First-principles data

Q: What does PBEsol (partly with r2SCAN force constants) + T-matrix and Boltzmann transport give for Si on Hf's site in monoclinic HfO2 (P21/c) (neutral, Si relaxed off the site, 1e20 defects/cm³, averaged over directions) (remark: the same calculation in r2SCAN missed its lab check; the host's anharmonic force constants fit less well than usual; rough, as an atom is too loosely held to be harmonic)?
A: The κL (300 K, boundary MFP 20 nm) is 4.26 W/(m·K), the κL (300 K, boundary MFP 100 nm) is 5.77 W/(m·K) and the κL (300 K, boundary MFP 1000 nm) is 6.83 W/(m·K).

Task: estimate the r2SCAN + T-matrix and Boltzmann transport result for I on C's site in 4H-SiC (P63mc) (4H polytype, hexagonal (h) C site, charge +3, no free-carrier scattering, 1e20 defects/cm³) (remark: this method missed its lab check on dopants that give free carriers; the defect's scattering is probably a little low).
Answer: phonon thermal conductivity normal to the c-axis at 300 K 143 W/(m·K) and c-axis lattice thermal conductivity κL at 300 K 128 W/(m·K)

Q: What does HSE06 (partly with r2SCAN force constants) + T-matrix and Boltzmann transport give for interstitial H in wurtzite GaN (P6_3mc, hexagonal) (charge state -1, free-carrier scattering neglected, defect concentration 1 × 10²⁰ cm⁻³) (remark: the same calculation in r2SCAN missed its lab check on dopants that give free carriers; the defect's scattering is probably a little low)?
A: The phonon thermal conductivity normal to the c-axis at 300 K is 158 W/(m·K) and the c-axis lattice thermal conductivity κL at 300 K is 160 W/(m·K).

Task: estimate the PBEsol (partly with r2SCAN force constants) + T-matrix and Boltzmann transport result for a substitutional Mg impurity at the In site in ZnInGaO4 (R3m, rhombohedral) (orientationally averaged, ordered configuration, -1 charge state, without scattering by free carriers) (remark: the same calculation in r2SCAN missed its lab check on dopants that give free carriers; the defect's scattering is probably a little low; the real, disordered material conducts heat much less well).
Answer: phonon thermal conductivity at 300 K and a defect density of 1 × 10¹⁷ cm⁻³ 23.2 W/(m·K), lattice thermal conductivity at 300 K for a defect concentration of 1 × 10¹⁸ cm⁻³ 23.2 W/(m·K), κL at 300 K with 1 × 10¹⁹ defects/cm³ 23.0 W/(m·K), lattice thermal conductivity at 300 K for a defect concentration of 1 × 10²⁰ cm⁻³ 21.4 W/(m·K) and κph (T = 300 K, n_def = 1 × 10²¹ cm⁻³) 14.9 W/(m·K)

Q: What does PBEsol (partly with r2SCAN force constants) + T-matrix and Boltzmann transport give for Ge on As's site in zinc-blende GaAs (F-43m) (charge -1, no free-carrier scattering) (remark: the same calculation in r2SCAN missed its lab check on dopants that give free carriers; the defect's scattering is probably a little low; the change in the bonds probably reaches beyond the atoms calculated)?
A: The phonon thermal conductivity at 300 K and a defect density of 1 × 10¹⁷ cm⁻³ is 35.9 W/(m·K), the lattice thermal conductivity at 300 K for a defect concentration of 1 × 10¹⁸ cm⁻³ is 35.9 W/(m·K), the κL at 300 K with 1 × 10¹⁹ defects/cm³ is 35.6 W/(m·K), the lattice thermal conductivity at 300 K for a defect concentration of 1 × 10²⁰ cm⁻³ is 33.3 W/(m·K) and the κph (T = 300 K, n_def = 1 × 10²¹ cm⁻³) is 24.3 W/(m·K).

Q: What does r2SCAN + T-matrix and Boltzmann transport give for a substitutional Gd impurity at the Al site in α-Al2O3 (R-3c, rhombohedral) (defect charge q = 0, orientation-averaged) (remark: this method missed its lab check; may not be converged in the phonon mesh)?
A: The phonon thermal conductivity at 300 K and a defect density of 1 × 10¹⁷ cm⁻³ is 39.5 W/(m·K), the lattice thermal conductivity at 300 K for a defect concentration of 1 × 10¹⁸ cm⁻³ is 39.0 W/(m·K), the κL at 300 K with 1 × 10¹⁹ defects/cm³ is 36.2 W/(m·K), the lattice thermal conductivity at 300 K for a defect concentration of 1 × 10²⁰ cm⁻³ is 25.3 W/(m·K) and the κph (T = 300 K, n_def = 1 × 10²¹ cm⁻³) is 10.1 W/(m·K).

Task: estimate the r2SCAN + T-matrix and Boltzmann transport result for interstitial Mg in cubic diamond (C) (charge state +2, free-carrier scattering neglected, defect concentration 1 × 10²⁰ cm⁻³) (remark: this method missed its lab check on dopants that give free carriers).
Answer: phonon thermal conductivity at 300 K including only the defect's force-constant perturbation and not its mass 662 W/(m·K)

Q: What does PBEsol (partly with r2SCAN force constants) + T-matrix and Boltzmann transport give for interstitial H in diamond cubic Si (Fd-3m) (charge +1, no free-carrier scattering, 1e20 defects/cm³) (remark: the same calculation in r2SCAN missed its lab check on dopants that give free carriers; rough, as an atom is too loosely held to be harmonic; rough, as it relaxed to another structure than r2SCAN's; that move may be an artifact of one k-point; rough, as its distortion may be an artifact of one k-point)?
A: The κL (300 K, boundary MFP 20 nm) is 13.2 W/(m·K), the κL (300 K, boundary MFP 100 nm) is 26.5 W/(m·K) and the κL (300 K, boundary MFP 1000 nm) is 46.2 W/(m·K).

Task: estimate the HSE06 (partly with r2SCAN force constants) + T-matrix and Boltzmann transport result for a substitutional vanadium impurity at the Sn site in cassiterite (SnO2) (defect charge +1, conc. 1E20 cm-3, w/o free-carrier scattering, directional avg.) (remark: the same calculation in r2SCAN missed its lab check on dopants that give free carriers; the defect's scattering is probably a little low; the change in the bonds probably reaches beyond the atoms calculated; rough, as an atom is too loosely held to be harmonic).
Answer: κL (300 K, boundary MFP 20 nm) 10.4 W/(m·K), κL (300 K, boundary MFP 100 nm) 18.6 W/(m·K) and κL (300 K, boundary MFP 1000 nm) 28.7 W/(m·K)

Q: What does PBEsol (partly with r2SCAN force constants) + T-matrix and Boltzmann transport give for Sb on P's site in zinc-blende BP (F-43m) (neutral, 1e20 defects/cm³) (remark: the same calculation in r2SCAN missed its lab check)?
A: The κL (300 K, boundary MFP 20 nm) is 26.9 W/(m·K), the κL (300 K, boundary MFP 100 nm) is 59.2 W/(m·K) and the κL (300 K, boundary MFP 1000 nm) is 93.9 W/(m·K).

Task: estimate the HSE06 (partly with r2SCAN force constants) + T-matrix and Boltzmann transport result for a substitutional Al impurity at the Zn site in B4 ZnO (charge state +1, free-carrier scattering neglected, defect concentration 1 × 10²⁰ cm⁻³) (remark: the same calculation in r2SCAN missed its lab check on dopants that give free carriers; the defect's scattering is probably a little low).
Answer: phonon thermal conductivity normal to the c-axis at 300 K 45.0 W/(m·K) and c-axis lattice thermal conductivity κL at 300 K 46.6 W/(m·K)

Q: What does PBEsol (partly with r2SCAN force constants) + T-matrix and Boltzmann transport give for a substitutional Ce impurity at the Al site in wurtzite AlN (defect charge +1, conc. 1E20 cm-3, w/o free-carrier scattering, directional avg.) (remark: the same calculation in r2SCAN missed its lab check on dopants that give free carriers; the defect's scattering is probably a little low)?
A: The κL (300 K, boundary MFP 20 nm) is 27.3 W/(m·K), the κL (300 K, boundary MFP 100 nm) is 54.2 W/(m·K) and the κL (300 K, boundary MFP 1000 nm) is 77.5 W/(m·K).